Crystal, System, Method, N(E) within ~0.4 eV of EF [states/eV per atom]
rock-salt ScN, "neutral carbon interstitial, 32-atom supercell", PBEsol, 0.136